Computed values

Crystal, Space group, Method, Theoretical maximum gap around the Fermi energy [eV], Theoretical gap between the highest occupied and lowest unoccupied levels [eV]
ordered Cd0.75Zn0.25Se0.5Te0.5, Pm, HSE06 hybrid DFT, 1.442, 1.442